Simulation summary

| formula | case | theory | remark | result |
|---|---|---|---|---|
| a-Si3N4 surface model with 4.3 NH2 sites and 4.3 NH sites per nm² | etch step (*N)SiF3 + HF(g) + H2O(g) → *NH + H2O(g) + SiF4(g) (HF breaking the last Si-N back bond, with H2O as the proton's relay; once the site has reacted with 2 HF), reaction site: Si, initial bonds to F: 1.57, 1.58 and 1.59 Å, to N: 1.68 Å, bond broken: 1.68 Å, cell area: 1.16 nm² | r2SCAN+rVV10 | its edge-sharing tetrahedra may be unusually reactive; one patch of a glass that a learned potential made; one site of one small amorphous model; the reference surface relaxed to a lower form; the surface is metastable, as it has a lower form | zero-point correction to the reaction energy (from the separated reactants to the separated products) 0.09 eV |
| otherwise clean Si(001)-2×1, with one Ge atom just under the site | reaction SiH3* → SiH2* + H* (decomposition of an adsorbed fragment; the group's H moves to a surface Si atom that is three or more bonds from its site) at the two atoms of one dimer (Si-SiH3 and Si-H), 2.36 nm² cell | r2SCAN+rVV10 | a bare dimer is flat rather than buckled in some state | zero-point correction to the reaction energy -0.04 eV |
| Ge(110) capped by a monolayer of H, one on each topmost Ge | etch step (*Ge)(*GeH)2GeI + I2(g) → (*Ge)(*GeH)GeI2 + *GeHI (I2 breaking the Ge-Ge chain bond), surface area of 1.36 nm² per cell | r2SCAN+rVV10 | a ligand bridges two atoms, which the equation doesn't show; other bonds change too | zero-point correction to the reaction energy (from the separated reactants to the product) 0.01 eV |
| H-Si(110) surface with each top Si atom singly terminated | etch step (*Si)(*SiH)SiI2 + I2(g) → (*Si)SiI3 + *SiHI (I2 breaking the Si-Si chain bond; once the site has reacted with 1 HI), simulation cell of 1.25 nm² | r2SCAN+rVV10 | other bonds change too | zero-point correction to the reaction energy (from the separated reactants to the product) 0.03 eV |
| RuAl(110) with 1.0 F per nm² on its terrace | etch step *RuF3 + *F → RuF4(g) (the Ru is an adatom, and takes F from the terrace), surface area of 1.00 nm² per cell | r2SCAN+rVV10 | its electronic state is in doubt; r2SCAN+rVV10's magnetism here may be an artefact; the open-shell product is less sure | zero-point correction to the reaction energy (to the separated products) -0.04 eV |